Calculated properties

Crystal	Symmetry	Case	Theory	Remark	Result
zinc-blende Sn0.5Ge0.5	-	-	r2SCAN	-	electronic DOS in a window of about ±0.4 eV centered on the Fermi energy 0.036 states/eV per atom; GH 36.16 GPa; Hill-averaged Young's modulus 88.89 GPa; c11 89.07 GPa; c12 37.48 GPa; c44 45.35 GPa
WNb3C4	Pm-3m	-	PET-MAD-S 1.6 (machine-learned potential)	-	average volume per atom 11.1 Å³ per atom
CdHgSeTe(11-20)	R3m	9.1 Å film	SCAN	-	calculated band gap 1.10 eV
GeSi2	I-4m2	-	PET-OMAD-S (machine-learned potential)	-	average volume per atom 20.8 Å³ per atom
ordered Ge0.25Si0.75	P-4m2	neutral O(i) center, 32-atom cell, Ge-rich	r2SCAN	doubtful: it includes the strain energy of another functional's geometry	E_f -2.77 eV
In2GaAlSe6	Cm	sheet, 1 layer	PBE+D3(BJ)	-	cleavage energy 0.29 J m⁻²
cubic Ag2O(111)	Pn-3m	10.9 Å film	r2SCAN	-	ionisation energy 5.09 eV
NbYO4	P21	-	PBEsol	-	transverse acoustic velocity vT in polycrystalline form 3.708 km s⁻¹; Debye characteristic temperature from elastic data 540.5 K
AlGa2SbAs2(11-20)	P3m1	4.1 Å film	r2SCAN	doubtful: it includes the strain energy of another functional's geometry	specific surface energy 0.51 J m⁻²
BAs	P63/mmc	nanosheet, 2 layers	LDA	-	ionisation energy 5.18 eV
Co12MoNbTa2	Imm2	-	r2SCAN	doubtful: it includes the strain energy of another functional's geometry	formation energy referenced to the P-6m2 phases of TaNbCo6 and TaMoCo6 16.98 meV per atom
HfZrZn	-	(110) film, about 9 Å thick, with Ag for the outermost Zn	PBEsol	-	electronic DOS in a window of about ±0.2 eV centered on the Fermi energy 1.076 states/eV per atom